Computed values

orthorhombic CdHg4SSe4(0 1 0) slab (Imm2, No. 44), 8.6 Å film; LDA; electron affinity: 4.7 eV
triclinic In6N2PAs3 (P1, No. 1), neutral phosphorus on the arsenic site (P_As) (site 2 of 3), 24-atom cell; HISS; calculated gap between filled and empty levels: 0.174 eV
monoclinic Fe3Pt4Ni2 (C2/m, No. 12); AM05; net magnetic moment: 1.3 μB per atom
CaMgPd, (100) film, about 14 Å thick, with In for the outermost Mg; r²SCAN; work function: 3.9 eV
tetragonal Cu3BiS4 (I-42m, No. 121), neutral vacancy on the bismuth sublattice (V_Bi), 32-atom cell; PBEsol; density of states within about 0.4 eV of the Fermi level: 0.684 states/eV per atom
tetragonal TiNb4Mo5(1 1 0) slab (P4/mmm, No. 123), 4.5 Å film; r2SCAN+rVV10+SOC; calculated band gap: 0.0 eV
tetragonal Mg2Zn2Al (P4/mbm, No. 127); PBEsol; formation energy: 0.0 eV per atom
AcCuF6 (R-3m), (11-20) surface, 3.6 Å film; HSE06; ionization potential: 10.3 eV
monoclinic SrAlNbO5 (C2/c, No. 15), cadmium-for-aluminum substitution (Cd_Al), 1 in 4; RS-DDH; calculated widest gap near the Fermi level: 3.560 eV; calculated gap between filled and empty levels: 0.923 eV; net spin moment of the cell: 1 μB; largest spin moment on one atom: 0.312 μB
BaSr2CaSb2O (I4mm), (100) surface, 4.9 Å film; HSE06; electron affinity: 1.6 eV
tetragonal Pd3Ni(1 0 0) slab (I4/mmm, No. 139), 5.7 Å film; HSE06; work function: 4.8 eV
hexagonal Mo3Ru2Ni (P-6m2, No. 187), neutral vacancy on the molybdenum sublattice (V_Mo) (next to 6 Mo, 3 Ni and 3 Ru), 54-atom cell; PBEsol; density of states within about 0.4 eV of the Fermi level: 0.929 states/eV per atom
hcp cobalt(0001) slab (P63/mmc, No. 194), 17.9 Å film; LDA (VWN); net magnetic moment: 1.6 μB per atom
Au4Cu4Sn (I4/m); PBEsol; lattice constant a: 7.986 Å; lattice constant c: 4.342 Å; density: 13.92 g/cm³; mean distance to the nearest neighbour: 2.520 Å; shortest distance between two atoms: 2.354 Å
Cs2SnCl4I2 (I4/mmm); M06-SX; calculated band gap: 2.8 eV
tetragonal La5InAl4 (P4/mmm, No. 123), thallium-for-aluminum substitution (Tl_Al) (site 2 of 2), 1 in 16; HSE06; substitution energy: -0.1 eV